Compound, Space group, Method, Result
Ba4Pd3, I-43d, r2SCAN, abs(C_Q) for Pd 76.1 MHz; highest NQR transition frequency for Pd 22.8 MHz
CoMn4O8, C2/m, HSE06, calculated band-gap energy 1.3 eV
Ti8Ta2Nb, C2/m, r2SCAN, mean Bader basin volume V_Bader of Ti 14.0 Å^3; mean Bader basin volume V_Bader of Ta 27.6 Å^3; mean Bader basin volume V_Bader of Nb 26.5 Å^3
Na3PTe4, I-43m, r2SCAN+rVV10, intraband plasma frequency 0.41 eV; Fermi velocity v_F (rms) 2.00 ×10⁵ m/s; product of electrical resistivity ρ and carrier mean free path λ 688 ×10⁻¹⁶ Ω m²
Fe5O8, C2/m, r2SCAN+U, G 50.1 GPa; Young's modulus (Y) 135 GPa; Poisson's ratio (μ) 0.35; density ρ 4.82 g cm⁻³; B 141 GPa; universal anisotropy index A^U 2.5
Nb4FeGa, P4/mcc, r2SCAN, n(Nb 4d) per atom summed over filled states 4.2; occupied Nb 4d band centre relative to E_F -1.94 eV; n(Fe 3d) per atom summed over filled states 6.7; occupied Fe 3d band centre relative to E_F -2.64 eV; n(Ga 4s) per atom summed over filled states 1.0; occupied Ga 4s band centre relative to E_F -7.14 eV
ScTiAl6, P4/mmm, r2SCAN, imaginary part of the dielectric constant due to interband transitions at 0.5 eV 57; imaginary part of the dielectric constant due to interband transitions at 0.75 eV 34; imaginary part of the dielectric constant due to interband transitions at 1 eV 19; imaginary part of the dielectric constant due to interband transitions at 1.25 eV 14; imaginary part of the dielectric constant due to interband transitions at 1.5 eV 15; imaginary part of the dielectric constant due to interband transitions at 2 eV 25
YTiZn2, P4/mmm, r2SCAN, avg. Bader charge (Y) 1.43 e; avg. Bader charge (Ti) 1.05 e; avg. Bader charge (Zn) -1.24 e